trigonal AgNiGaF₆ in P3̄1c (temperature: 600 K) was studied in r2SCAN+U, where its frequency below which phonons contribute 50% of κ_L in 100 nm grains equals 54 cm^-1 and its frequency below which phonons contribute 90% of κ_L in 100 nm grains equals 230 cm^-1.
Within r²SCAN, tetragonal Ba₂Cu₃O₄F₂ in I4/mmm (temperature: 300 K) is found to have a frequency below which phonons contribute 50% of κ_L in 100 nm grains of 138 cm^-1 and a frequency below which phonons contribute 90% of κ_L in 100 nm grains of 452 cm^-1.